Computed values

Compound	Space group	Case	Theory	Remark	Result
HfCoSi2	Cmcm	(001) surface, 5.8 Å film	PET-OMat-S (machine-learned potential)	-	surface energy 1.5 J/m²
Ni<sub>3</sub>Sn	I4/mmm	point defect Bi<sub>Sn</sub>, 1/8 substitution	OFR2	doubtful: it includes the strain energy of another functional's geometry	substitution energy 1.3 eV